Calculated properties

LaRuSi2 (P2_1/m), point defect Pd_{Ru}, substituted fraction x = 1/8 by r2SCAN+SOC → DOS within ~0.4 eV of EF 0.375 states/eV per atom
CoRhAs2 (Pmn21) by DFT-r2SCAN → DOS within ~0.4 eV of EF 0.516 states/eV per atom
Li2IrCl6 (R-3), sheet, 2 layers by vdW-DF (remark: doubtful: the smearing may have much effect on the result) → near-EF spin polarization -36.66 %, maximum local spin moment 0.383 μ_B
Sb2Ga2O4SeS (I4mm) by DFT-r2SCAN → directionally averaged hole effective mass (harmonic mean) 0.649 m₀, maximum phonon frequency at Γ (simulation cell) 623.7 cm⁻¹